Calculated properties

compound & symmetry & system & method & remark & result \\
\hline
MnCoZn2 & I4/mmm & - & PBEsol+DMFT & - & largest lasting moment of a d shell in the paramagnet 3.270 μB; largest instantaneous moment of a d shell 3.442 μB \\
Hf3TiN & #38 & - & r2SCAN-L & doubtful: it includes the strain energy of another functional's geometry & energy of formation -0.78 eV per atom \\
ordered Ga0.2Al0.8N & #87 & (1 1 0) facet, 9.1 Å thick layer & HSE06 & - & surface energy 2.17 J/m² \\
NaCu3ZrSe2S2 & #35 & - & WC & - & hole mass (harmonic mean over directions) 0.785 m_e \\
FePt4Zn & #123 & (1 1 0) facet, 3.9 Å thick layer & r2SCAN & - & density of states within about 0.2 eV of the Fermi level 0.792 states/eV per atom; spin polarisation near the Fermi level -23.83 %; largest spin moment on one atom 3.361 μB \\
Mg3ZnAl3 & #176 & - & PET-MAD-S 1.6 (machine-learned potential) & - & elastic constant C44 19.86 GPa; Poisson's ratio (Hill average) 0.361; longitudinal speed of sound in a polycrystal 5.112 km/s; transverse speed of sound in a polycrystal 2.386 km/s; elastic Debye temperature 305.4 K \\
Au2Sn3 & #167 & (10-11) facet, 8.8 Å thick layer & r2SCAN & - & work function 4.36 eV \\
Ti2Te & #12 & - & v2-sregTM & - & calculated band gap 0.00 eV \\
Mg5Hf3 & #123 & (1 1 0) facet, 6.6 Å thick layer & r2SCAN & - & work function 3.63 eV \\
Ti3Co4Cu & #166 & Pt replacing Co (PtCo) (next to 6 Co, 3 Cu and 5 Ti), 1 out of 16 & PBEsol & doubtful: the cells may be in different spin or electronic states, so their differences needn't come from the stated change & substitution energy -0.52 eV \\
Ta6Nb2CN3 & P2/m & Sb substituting for Nb, 1 in 4 & PET-OMAD-S (machine-learned potential) & - & substitution energy 3.48 eV \\
HfZr2TiO8 & P-42m & - & HSE06 & - & calculated widest gap near the Fermi level 5.104 eV; calculated gap between filled and empty levels 5.104 eV \\
Zr5Si2As & Fmmm & Nb substituting for Zr (4-fold site), 1 in 20 & HSE06 & - & density of states within about 0.4 eV of the Fermi level 0.611 states/eV per atom \\
SrMgNiGa & #160 & (11-20) facet, 8.5 Å thick layer & r2SCAN & - & work function 3.25 eV \\
Y2Pd4Sn & #166 & (10-11) facet, 3.9 Å thick layer & WC & - & work function 3.74 eV \\
Ag6Zn6Sn & #12 & neutral Ag vacancy (VAg) (site 3 of 3), simulation box of 26 atoms & PBEsol & - & density of states within about 0.4 eV of the Fermi level 0.290 states/eV per atom \\